Relaxed structures from a DFT study of Zn at the Σ7 (0001) twist grain boundary in hcp Ru

They can include metastable forms and reference structures, such as a clean host or a free molecule. Learned potentials proposed many of the starting structures, and made any amorphous part.

A periodic cell (Ru251Zn), relaxed in r2SCAN with the first 42 atoms held:
252
Lattice="12.3917 0 0 -6.1959 10.7316 0 0 0 25.8435" pbc="T T T"
Ru 8.261 0 1.094
Ru 2.065 3.577 1.094
Ru -4.131 7.154 1.094
Ru 5.596 0.525 1.155
Ru 2.943 1.006 1.155
Ru 0.365 1.547 1.186
Ru 10.049 2.046 1.155
Ru 7.354 2.487 1.186
Ru 4.674 3.119 1.186
Ru -0.6 4.102 1.155
Ru 9.139 4.584 1.155
Ru 6.561 5.124 1.186
Ru 3.853 5.623 1.155
Ru 1.158 6.065 1.186
Ru -1.523 6.697 1.186
Ru 5.596 7.679 1.155
Ru 2.943 8.161 1.155
Ru 0.365 8.702 1.186
Ru -2.343 9.2 1.155
Ru -5.039 9.642 1.186
Ru 4.674 10.274 1.186
Ru 4.131 0 24.749
Ru 6.796 0.525 24.688
Ru 9.449 1.006 24.688
Ru -0.365 1.547 24.658
Ru 2.343 2.046 24.688
Ru 5.038 2.487 24.658
Ru 7.718 3.119 24.658
Ru -2.065 3.577 24.749
Ru 0.6 4.102 24.688
Ru 3.253 4.584 24.688
Ru 5.831 5.124 24.658
Ru 8.539 5.623 24.688
Ru -1.158 6.065 24.658
Ru 1.522 6.697 24.658
Ru 4.131 7.154 24.749
Ru 6.796 7.679 24.688
Ru -2.943 8.161 24.688
Ru -0.365 8.702 24.658
Ru 2.343 9.2 24.688
Ru 5.038 9.642 24.658
Ru -4.674 10.274 24.658
Ru 4.13 0 3.299
Ru 1.486 0.495 3.254
Ru 11.22 1.04 3.254
Ru 8.563 1.528 3.257
Ru 5.881 2.044 3.256
Ru 3.235 2.553 3.257
Ru 0.591 3.076 3.252
Ru 10.325 3.578 3.297
Ru 7.683 4.073 3.257
Ru 5.025 4.616 3.255
Ru 2.368 5.105 3.252
Ru -0.315 5.621 3.266
Ru -2.959 6.128 3.253
Ru 6.787 6.653 3.256
Ru 4.131 7.155 3.298
Ru 1.485 7.649 3.252
Ru -1.171 8.195 3.251
Ru -3.828 8.682 3.257
Ru 5.881 9.198 3.254
Ru 3.235 9.706 3.256
Ru 0.591 10.229 3.258
Ru 8.262 -0.001 5.365
Ru 5.605 0.509 5.382
Ru 2.955 1.023 5.381
Ru 0.305 1.532 5.389
Ru 10.03 2.045 5.38
Ru 7.374 2.55 5.393
Ru 4.718 3.073 5.393
Ru 2.066 3.578 5.373
Ru -0.591 4.086 5.379
Ru 9.15 4.599 5.393
Ru 6.5 5.111 5.393
Ru 3.838 5.623 5.378
Ru 1.177 6.125 5.392
Ru -1.478 6.651 5.392
Ru -4.131 7.154 5.364
Ru 5.607 7.664 5.379
Ru 2.954 8.178 5.379
Ru 0.301 8.687 5.401
Ru -2.361 9.202 5.381
Ru -5.018 9.704 5.391
Ru 4.718 10.225 5.389
Ru 1.48 0.507 7.529
Ru 11.215 1.026 7.526
Ru 8.557 1.53 7.541
Ru 5.894 2.045 7.529
Ru 3.242 2.56 7.545
Ru 0.592 3.065 7.53
Ru 10.321 3.574 7.549
Ru 7.678 4.084 7.539
Ru 5.018 4.607 7.532
Ru 2.368 5.109 7.531
Ru -0.307 5.624 7.544
Ru -2.957 6.134 7.535
Ru 6.786 6.646 7.543
Ru 1.479 7.665 7.518
Ru -1.18 8.185 7.528
Ru -3.835 8.685 7.544
Ru 5.894 9.2 7.531
Ru 3.243 9.71 7.541
Ru 0.589 10.22 7.546
Ru 4.131 7.158 7.558
Ru -2.065 10.73 7.561
Ru 8.261 0 9.624
Ru 2.058 3.584 9.625
Ru -0.583 4.077 9.628
Ru 1.174 6.117 9.624
Ru -4.13 7.155 9.622
Ru 5.607 0.504 9.664
Ru 2.964 1.03 9.664
Ru 0.317 1.538 9.658
Ru 10.029 2.051 9.66
Ru 7.369 2.538 9.665
Ru 4.713 3.085 9.666
Ru 9.166 4.607 9.678
Ru 6.509 5.108 9.67
Ru 3.828 5.631 9.659
Ru -1.484 6.658 9.656
Ru 5.607 7.656 9.667
Ru 2.96 8.181 9.66
Ru 0.312 8.68 9.675
Ru -2.371 9.203 9.671
Ru -5.024 9.697 9.67
Ru 4.708 10.234 9.668
Ru 1.513 0.491 11.725
Ru 11.247 1.091 11.729
Ru 5.835 2.035 11.735
Ru 7.721 4.027 11.742
Ru 5.011 4.673 11.733
Ru 1.522 7.617 11.739
Ru 5.833 9.185 11.739
Ru 8.566 1.548 11.761
Ru 3.26 2.59 11.767
Ru 0.627 3.019 11.787
Ru 10.279 3.529 11.84
Ru 2.344 5.11 11.775
Zn -0.376 5.609 11.756
Ru -2.984 6.147 11.788
Ru 6.815 6.628 11.768
Ru 4.129 7.167 11.834
Ru -1.165 8.285 11.763
Ru -3.86 8.686 11.771
Ru 3.243 9.698 11.764
Ru 0.595 10.208 11.765
Ru -2.047 10.716 11.826
Ru 8.261 0.002 14.011
Ru 2.073 3.572 14.013
Ru -4.132 7.157 14.026
Ru 10.869 0.459 14.102
Ru 1.16 1.08 14.117
Ru 3.849 1.528 14.075
Ru 6.556 2.03 14.112
Ru 9.133 2.573 14.086
Ru -0.609 3.052 14.062
Ru 4.676 4.034 14.11
Ru 7.346 4.668 14.108
Ru -2.342 5.112 14.084
Ru 0.376 5.608 14.123
Ru 2.943 6.15 14.076
Ru 5.597 6.63 14.078
Ru -1.53 7.593 14.099
Ru 1.164 8.24 14.111
Ru 3.854 8.687 14.079
Ru 6.561 9.185 14.114
Ru -3.26 9.729 14.08
Ru -0.599 10.205 14.076
Ru 6.788 0.5 16.178
Ru 9.432 1.025 16.179
Ru -0.316 1.539 16.172
Ru 2.369 2.05 16.18
Ru 5.024 2.536 16.176
Ru 7.678 3.082 16.18
Ru -2.065 3.577 16.223
Ru 0.59 4.074 16.174
Ru 3.238 4.603 16.179
Ru 5.881 5.111 16.179
Ru 8.566 5.626 16.181
Ru -1.173 6.113 16.178
Ru 1.483 6.66 16.17
Ru 4.132 7.154 16.221
Ru 6.785 7.655 16.182
Ru -2.957 8.18 16.177
Ru -0.316 8.688 16.178
Ru 2.37 9.205 16.176
Ru 5.025 9.695 16.178
Ru -4.711 10.236 16.183
Ru -2.065 10.73 16.22
Ru 10.913 0.505 18.314
Ru 1.176 1.027 18.316
Ru 3.834 1.53 18.304
Ru 6.496 2.043 18.314
Ru 9.147 2.554 18.303
Ru -0.59 3.068 18.304
Ru 2.064 3.577 18.284
Ru 4.716 4.082 18.316
Ru 7.372 4.605 18.316
Ru -2.362 5.108 18.306
Ru 0.301 5.619 18.315
Ru 2.951 6.132 18.302
Ru 5.604 6.644 18.305
Ru -4.131 7.154 18.287
Ru -1.479 7.658 18.314
Ru 1.177 8.181 18.311
Ru 3.834 8.686 18.303
Ru 6.496 9.197 18.315
Ru -3.243 9.708 18.304
Ru -0.592 10.222 18.304
Ru 2.065 10.73 18.286
Ru 1.479 6.649 20.449
Ru 4.13 -0.001 20.48
Ru 6.787 0.509 20.463
Ru 9.438 1.022 20.463
Ru -0.302 1.533 20.451
Ru 2.361 2.046 20.462
Ru 5.018 2.549 20.452
Ru 7.674 3.072 20.453
Ru -2.066 3.577 20.48
Ru 0.591 4.086 20.464
Ru 3.243 4.6 20.463
Ru 5.894 5.11 20.453
Ru 8.557 5.623 20.464
Ru -1.177 6.127 20.451
Ru 4.13 7.154 20.48
Ru 6.787 7.664 20.463
Ru -2.953 8.176 20.464
Ru -0.302 8.687 20.453
Ru 2.361 9.2 20.462
Ru 5.019 9.704 20.453
Ru -4.717 10.226 20.453
Ru 8.26 -0.001 22.546
Ru 2.064 3.576 22.545
Ru 8.26 7.154 22.547
Ru 10.905 0.494 22.589
Ru 1.17 1.039 22.589
Ru 3.826 1.526 22.587
Ru 6.509 2.042 22.589
Ru 9.154 2.55 22.588
Ru -0.592 3.075 22.588
Ru 4.709 4.071 22.589
Ru 7.366 4.615 22.589
Ru -2.369 5.104 22.589
Ru 0.314 5.62 22.59
Ru 2.958 6.128 22.587
Ru 5.604 6.653 22.588
Ru -1.486 7.648 22.588
Ru 1.17 8.193 22.59
Ru 3.826 8.681 22.587
Ru 6.51 9.197 22.589
Ru -3.237 9.705 22.588
Ru -0.592 10.23 22.587

A periodic cell (Ru251Zn), relaxed in r2SCAN with the first 42 atoms held:
252
Lattice="12.3917 0 0 -6.1959 10.7316 0 0 0 25.8435" pbc="T T T"
Ru 8.261 0 1.094
Ru 2.065 3.577 1.094
Ru -4.131 7.154 1.094
Ru 5.596 0.525 1.155
Ru 2.943 1.006 1.155
Ru 0.365 1.547 1.186
Ru 10.049 2.046 1.155
Ru 7.354 2.487 1.186
Ru 4.674 3.119 1.186
Ru -0.6 4.102 1.155
Ru 9.139 4.584 1.155
Ru 6.561 5.124 1.186
Ru 3.853 5.623 1.155
Ru 1.158 6.065 1.186
Ru -1.523 6.697 1.186
Ru 5.596 7.679 1.155
Ru 2.943 8.161 1.155
Ru 0.365 8.702 1.186
Ru -2.343 9.2 1.155
Ru -5.039 9.642 1.186
Ru 4.674 10.274 1.186
Ru 4.131 0 24.749
Ru 6.796 0.525 24.688
Ru 9.449 1.006 24.688
Ru -0.365 1.547 24.658
Ru 2.343 2.046 24.688
Ru 5.038 2.487 24.658
Ru 7.718 3.119 24.658
Ru -2.065 3.577 24.749
Ru 0.6 4.102 24.688
Ru 3.253 4.584 24.688
Ru 5.831 5.124 24.658
Ru 8.539 5.623 24.688
Ru -1.158 6.065 24.658
Ru 1.522 6.697 24.658
Ru 4.131 7.154 24.749
Ru 6.796 7.679 24.688
Ru -2.943 8.161 24.688
Ru -0.365 8.702 24.658
Ru 2.343 9.2 24.688
Ru 5.038 9.642 24.658
Ru -4.674 10.274 24.658
Ru 4.127 0.002 3.301
Ru 1.484 0.494 3.253
Ru 11.219 1.04 3.252
Ru 8.563 1.528 3.258
Ru 5.88 2.043 3.255
Ru 3.234 2.55 3.253
Ru 0.59 3.075 3.267
Ru 10.325 3.576 3.296
Ru 7.68 4.071 3.255
Ru 5.023 4.617 3.255
Ru 2.365 5.104 3.254
Ru -0.317 5.621 3.253
Ru -2.962 6.129 3.255
Ru 6.785 6.653 3.256
Ru 4.128 7.154 3.299
Ru 1.484 7.647 3.256
Ru -1.173 8.195 3.256
Ru -3.83 8.682 3.257
Ru 5.879 9.197 3.254
Ru 3.234 9.706 3.257
Ru 0.589 10.23 3.257
Ru 8.259 -0.001 5.365
Ru 5.603 0.508 5.383
Ru 2.95 1.022 5.392
Ru 0.3 1.532 5.388
Ru 10.028 2.046 5.391
Ru 7.371 2.549 5.392
Ru 4.715 3.07 5.391
Ru 2.064 3.578 5.366
Ru -0.593 4.087 5.38
Ru 9.146 4.598 5.379
Ru 6.495 5.11 5.39
Ru 3.831 5.623 5.38
Ru 1.174 6.124 5.401
Ru -1.48 6.65 5.39
Ru 8.258 7.154 5.363
Ru 5.602 7.661 5.379
Ru 2.95 8.176 5.382
Ru 0.3 8.687 5.394
Ru -2.364 9.2 5.381
Ru -5.02 9.703 5.39
Ru 4.713 10.224 5.391
Ru 1.473 0.503 7.527
Ru 11.208 1.025 7.521
Ru 8.555 1.532 7.546
Ru 5.889 2.042 7.53
Ru 3.241 2.555 7.535
Ru 0.584 3.066 7.549
Ru 7.669 4.082 7.528
Ru 5.013 4.604 7.531
Ru 2.36 5.107 7.539
Ru -0.308 5.622 7.531
Ru -2.958 6.133 7.54
Ru 6.782 6.644 7.539
Ru 1.473 7.654 7.537
Ru -1.181 8.182 7.53
Ru -3.839 8.686 7.541
Ru 5.889 9.197 7.53
Ru 3.238 9.709 7.542
Ru 0.586 10.222 7.541
Ru 4.123 0.001 7.564
Ru 10.319 3.579 7.551
Ru 4.123 7.154 7.558
Ru 0.311 1.535 9.64
Ru 2.053 3.568 9.614
Ru -0.596 4.076 9.645
Ru 8.254 7.156 9.62
Ru 2.061 10.73 9.623
Ru 5.601 0.497 9.666
Ru 2.947 1.028 9.678
Ru 10.025 2.05 9.67
Ru 7.362 2.535 9.668
Ru 4.706 3.08 9.666
Ru 9.148 4.603 9.659
Ru 6.508 5.107 9.666
Ru 3.825 5.625 9.661
Ru 1.163 6.104 9.675
Ru -1.494 6.662 9.662
Ru 5.597 7.652 9.664
Ru 2.955 8.181 9.671
Ru 0.312 8.686 9.667
Ru -2.37 9.203 9.666
Ru -5.031 9.69 9.661
Ru 4.71 10.237 9.661
Ru 11.223 1.077 11.748
Ru 5.813 2.023 11.737
Ru 7.733 4.034 11.734
Ru 5.031 4.667 11.733
Ru -0.391 5.629 11.75
Ru 1.509 7.606 11.739
Ru -1.153 8.218 11.733
Ru 5.833 9.185 11.732
Ru 4.128 0.004 11.832
Ru 1.532 0.419 11.759
Ru 8.531 1.526 11.771
Ru 3.281 2.559 11.78
Zn 0.642 3.059 11.831
Ru 10.287 3.589 11.823
Ru 2.37 5.126 11.772
Ru -2.958 6.141 11.759
Ru 6.793 6.624 11.765
Ru 4.109 7.128 11.827
Ru -3.871 8.693 11.764
Ru 3.269 9.752 11.762
Ru 0.597 10.203 11.769
Ru -4.132 7.159 14.015
Ru 2.069 10.729 14.017
Ru 10.875 0.468 14.118
Ru 1.156 1.088 14.098
Ru 3.86 1.533 14.087
Ru 6.565 2.031 14.107
Ru 9.145 2.575 14.071
Ru -0.619 3.058 14.087
Ru 2.093 3.604 14.058
Ru 4.685 4.038 14.106
Ru 7.358 4.672 14.105
Ru -2.338 5.114 14.073
Ru 0.38 5.609 14.098
Ru 2.947 6.148 14.086
Ru 5.601 6.633 14.076
Ru -1.515 7.619 14.113
Ru 1.159 8.247 14.11
Ru 3.856 8.692 14.075
Ru 6.561 9.188 14.107
Ru -3.244 9.726 14.075
Ru -0.594 10.206 14.083
Ru 4.136 0 16.224
Ru 6.792 0.504 16.179
Ru 9.435 1.026 16.183
Ru -0.307 1.533 16.18
Ru 2.373 2.046 16.181
Ru 5.033 2.54 16.18
Ru 7.687 3.086 16.174
Ru -2.053 3.578 16.21
Ru 0.598 4.08 16.173
Ru 3.244 4.602 16.179
Ru 5.888 5.115 16.177
Ru 8.569 5.629 16.174
Ru -1.165 6.119 16.179
Ru 1.489 6.663 16.18
Ru 4.138 7.157 16.221
Ru 6.793 7.657 16.178
Ru -2.955 8.182 16.178
Ru -0.31 8.689 16.18
Ru 2.375 9.206 16.178
Ru 5.028 9.692 16.18
Ru -4.706 10.243 16.171
Ru 8.264 0 18.287
Ru 10.917 0.506 18.313
Ru 1.179 1.028 18.313
Ru 3.836 1.533 18.303
Ru 6.502 2.044 18.316
Ru 9.151 2.557 18.302
Ru -0.588 3.068 18.305
Ru 2.067 3.577 18.288
Ru 4.722 4.084 18.316
Ru 7.377 4.605 18.314
Ru -2.359 5.108 18.297
Ru 0.306 5.619 18.307
Ru 2.957 6.133 18.301
Ru 5.609 6.646 18.304
Ru -4.127 7.154 18.286
Ru -1.476 7.66 18.315
Ru 1.181 8.183 18.315
Ru 3.836 8.685 18.306
Ru 6.502 9.199 18.313
Ru -3.24 9.709 18.302
Ru -0.588 10.223 18.305
Ru 4.133 0 20.48
Ru 6.789 0.51 20.463
Ru 9.441 1.023 20.463
Ru -0.299 1.533 20.453
Ru 2.364 2.047 20.464
Ru 5.022 2.55 20.454
Ru 7.678 3.072 20.451
Ru -2.062 3.578 20.478
Ru 0.593 4.088 20.461
Ru 3.245 4.601 20.463
Ru 5.897 5.111 20.452
Ru 8.561 5.623 20.462
Ru -1.174 6.126 20.453
Ru 1.481 6.649 20.454
Ru 4.133 7.154 20.48
Ru 6.79 7.664 20.462
Ru -2.951 8.178 20.463
Ru -0.299 8.688 20.452
Ru 2.364 9.201 20.464
Ru 5.022 9.705 20.452
Ru -4.715 10.227 20.452
Ru 8.262 0 22.546
Ru 2.066 3.577 22.548
Ru -4.13 7.154 22.546
Ru 10.906 0.494 22.589
Ru 1.171 1.038 22.589
Ru 3.828 1.527 22.587
Ru 6.511 2.043 22.589
Ru 9.156 2.551 22.588
Ru -0.591 3.076 22.59
Ru 4.711 4.072 22.589
Ru 7.368 4.616 22.589
Ru -2.368 5.103 22.587
Ru 0.315 5.62 22.589
Ru 2.96 6.128 22.587
Ru 5.605 6.652 22.587
Ru -1.485 7.649 22.589
Ru 1.171 8.194 22.59
Ru 3.828 8.681 22.588
Ru 6.511 9.197 22.589
Ru -3.236 9.705 22.588
Ru -0.591 10.23 22.588

A periodic cell (Ru251Zn), relaxed in r2SCAN with the first 42 atoms held:
252
Lattice="12.3917 0 0 -6.1959 10.7316 0 0 0 25.8435" pbc="T T T"
Ru 8.261 0 1.094
Ru 2.065 3.577 1.094
Ru -4.131 7.154 1.094
Ru 5.596 0.525 1.155
Ru 2.943 1.006 1.155
Ru 0.365 1.547 1.186
Ru 10.049 2.046 1.155
Ru 7.354 2.487 1.186
Ru 4.674 3.119 1.186
Ru -0.6 4.102 1.155
Ru 9.139 4.584 1.155
Ru 6.561 5.124 1.186
Ru 3.853 5.623 1.155
Ru 1.158 6.065 1.186
Ru -1.523 6.697 1.186
Ru 5.596 7.679 1.155
Ru 2.943 8.161 1.155
Ru 0.365 8.702 1.186
Ru -2.343 9.2 1.155
Ru -5.039 9.642 1.186
Ru 4.674 10.274 1.186
Ru 4.131 0 24.749
Ru 6.796 0.525 24.688
Ru 9.449 1.006 24.688
Ru -0.365 1.547 24.658
Ru 2.343 2.046 24.688
Ru 5.038 2.487 24.658
Ru 7.718 3.119 24.658
Ru -2.065 3.577 24.749
Ru 0.6 4.102 24.688
Ru 3.253 4.584 24.688
Ru 5.831 5.124 24.658
Ru 8.539 5.623 24.688
Ru -1.158 6.065 24.658
Ru 1.522 6.697 24.658
Ru 4.131 7.154 24.749
Ru 6.796 7.679 24.688
Ru -2.943 8.161 24.688
Ru -0.365 8.702 24.658
Ru 2.343 9.2 24.688
Ru 5.038 9.642 24.658
Ru -4.674 10.274 24.658
Ru 4.129 -0.001 3.296
Ru 1.483 0.494 3.264
Ru 11.22 1.039 3.253
Ru 8.563 1.527 3.256
Ru 5.881 2.044 3.253
Ru 3.234 2.553 3.256
Ru 0.592 3.077 3.256
Ru 10.324 3.578 3.296
Ru 7.681 4.072 3.255
Ru 5.026 4.616 3.264
Ru 2.367 5.103 3.256
Ru -0.316 5.623 3.264
Ru -2.96 6.129 3.257
Ru 6.787 6.653 3.257
Ru 4.131 7.156 3.296
Ru 1.484 7.65 3.252
Ru -1.172 8.195 3.255
Ru -3.829 8.682 3.257
Ru 5.88 9.198 3.255
Ru 3.235 9.707 3.256
Ru 0.591 10.23 3.256
Ru 8.261 0 5.365
Ru 5.606 0.509 5.382
Ru 2.953 1.019 5.376
Ru 0.296 1.53 5.385
Ru 10.029 2.046 5.382
Ru 7.372 2.549 5.391
Ru 4.722 3.07 5.385
Ru 2.065 3.577 5.385
Ru -0.596 4.087 5.376
Ru 9.15 4.6 5.38
Ru 6.496 5.11 5.396
Ru 3.837 5.627 5.375
Ru 1.176 6.133 5.385
Ru -1.478 6.648 5.396
Ru -4.131 7.155 5.364
Ru 5.604 7.663 5.38
Ru 2.952 8.178 5.382
Ru 0.302 8.687 5.392
Ru -2.362 9.202 5.38
Ru -5.019 9.705 5.396
Ru 4.717 10.227 5.392
Ru 1.475 0.509 7.539
Ru 11.211 1.03 7.53
Ru 8.553 1.535 7.544
Ru 5.892 2.043 7.53
Ru 3.242 2.556 7.496
Ru 0.59 3.068 7.496
Ru 7.675 4.084 7.531
Ru 5.016 4.603 7.539
Ru 2.359 5.109 7.496
Ru -0.3 5.622 7.538
Ru -2.956 6.134 7.541
Ru 6.786 6.647 7.541
Ru 1.479 7.661 7.53
Ru -1.18 8.185 7.531
Ru -3.836 8.684 7.541
Ru 5.892 9.196 7.531
Ru 3.245 9.711 7.544
Ru 0.588 10.219 7.544
Ru 4.128 0.002 7.557
Ru -2.066 3.578 7.557
Ru 4.128 7.155 7.557
Ru 8.26 0.001 9.622
Zn 2.064 3.578 9.633
Ru -4.132 7.155 9.625
Ru 5.603 0.502 9.667
Ru 2.952 1.017 9.67
Ru 0.309 1.528 9.671
Ru 10.022 2.051 9.666
Ru 7.349 2.54 9.668
Ru 4.716 3.083 9.67
Ru -0.597 4.089 9.671
Ru 9.173 4.601 9.667
Ru 6.515 5.113 9.666
Ru 3.837 5.627 9.67
Ru 1.166 6.122 9.671
Ru -1.492 6.665 9.666
Ru 5.592 7.641 9.667
Ru 2.959 8.181 9.667
Ru 0.32 8.673 9.669
Ru -2.376 9.222 9.666
Ru -5.028 9.686 9.665
Ru 4.719 10.252 9.669
Ru 1.517 0.444 11.736
Ru 11.23 1.093 11.739
Ru 5.828 2.03 11.74
Ru 7.72 4.037 11.733
Ru 5.049 4.672 11.736
Ru -0.378 5.619 11.737
Ru 1.523 7.614 11.739
Ru -1.163 8.247 11.733
Ru 5.828 9.182 11.734
Ru 8.528 1.532 11.765
Ru 3.234 2.57 11.806
Ru 0.606 3.068 11.805
Ru -2.068 3.581 11.83
Ru 2.351 5.095 11.805
Ru -2.942 6.153 11.77
Ru 6.797 6.626 11.77
Ru 4.132 7.154 11.83
Ru -3.86 8.686 11.771
Ru 3.255 9.734 11.764
Ru 0.603 10.201 11.765
Ru -2.069 10.73 11.829
Ru 8.262 -0.001 14.017
Ru 2.066 3.576 14.018
Ru -4.13 7.153 14.017
Ru 10.871 0.453 14.11
Ru 1.163 1.086 14.109
Ru 3.86 1.537 14.064
Ru 6.565 2.03 14.109
Ru 9.138 2.569 14.078
Ru -0.597 3.041 14.064
Ru 4.675 4.039 14.109
Ru 7.354 4.662 14.108
Ru -2.344 5.107 14.082
Ru 0.363 5.603 14.108
Ru 2.935 6.148 14.065
Ru 5.597 6.63 14.082
Ru -1.519 7.611 14.107
Ru 1.155 8.244 14.109
Ru 3.856 8.687 14.078
Ru 6.561 9.184 14.107
Ru -3.249 9.722 14.081
Ru -0.598 10.202 14.078
Ru 6.788 0.5 16.178
Ru 9.434 1.026 16.177
Ru -0.312 1.533 16.176
Ru 2.374 2.05 16.181
Ru 5.026 2.538 16.176
Ru 7.682 3.082 16.177
Ru 10.325 3.576 16.22
Ru 0.592 4.074 16.181
Ru 3.236 4.605 16.181
Ru 5.882 5.112 16.176
Ru 8.565 5.627 16.18
Ru -1.17 6.113 16.176
Ru 1.486 6.658 16.176
Ru 4.133 7.157 16.219
Ru 6.789 7.656 16.18
Ru -2.957 8.178 16.18
Ru -0.313 8.687 16.178
Ru 2.37 9.204 16.177
Ru 5.027 9.692 16.177
Ru -4.707 10.236 16.176
Ru -2.061 10.729 16.219
Ru 8.262 -0.001 18.285
Ru 10.914 0.505 18.314
Ru 1.178 1.026 18.315
Ru 3.836 1.529 18.302
Ru 6.497 2.043 18.314
Ru 9.15 2.553 18.303
Ru -0.592 3.066 18.302
Ru 2.066 3.576 18.287
Ru 4.717 4.082 18.315
Ru 7.373 4.604 18.314
Ru -2.361 5.107 18.304
Ru 0.301 5.619 18.315
Ru 2.953 6.132 18.301
Ru 5.605 6.644 18.305
Ru -4.13 7.153 18.288
Ru -1.479 7.658 18.314
Ru 1.178 8.181 18.314
Ru 3.834 8.684 18.303
Ru 6.499 9.197 18.314
Ru -3.242 9.708 18.304
Ru -0.591 10.222 18.303
Ru 4.132 0 20.48
Ru 6.788 0.509 20.462
Ru 9.439 1.022 20.463
Ru -0.3 1.532 20.452
Ru 2.363 2.045 20.463
Ru 5.02 2.549 20.452
Ru 7.675 3.071 20.452
Ru -2.065 3.576 20.48
Ru 0.591 4.085 20.463
Ru 3.243 4.6 20.463
Ru 5.895 5.11 20.452
Ru 8.558 5.623 20.463
Ru -1.176 6.126 20.452
Ru 1.479 6.649 20.452
Ru 4.131 7.154 20.48
Ru 6.788 7.663 20.463
Ru -2.952 8.177 20.464
Ru -0.301 8.687 20.452
Ru 2.362 9.2 20.462
Ru 5.02 9.704 20.452
Ru -4.716 10.226 20.452
Ru 8.261 -0.001 22.546
Ru 2.065 3.576 22.546
Ru -4.131 7.154 22.546
Ru 10.906 0.494 22.588
Ru 1.171 1.039 22.589
Ru 3.826 1.526 22.587
Ru 6.51 2.042 22.588
Ru 9.154 2.55 22.587
Ru -0.591 3.076 22.587
Ru 4.71 4.071 22.589
Ru 7.366 4.615 22.589
Ru -2.369 5.103 22.588
Ru 0.314 5.619 22.589
Ru 2.959 6.127 22.588
Ru 5.604 6.652 22.588
Ru -1.486 7.648 22.589
Ru 1.17 8.193 22.589
Ru 3.827 8.681 22.587
Ru 6.51 9.197 22.589
Ru -3.237 9.705 22.588
Ru -0.592 10.229 22.587
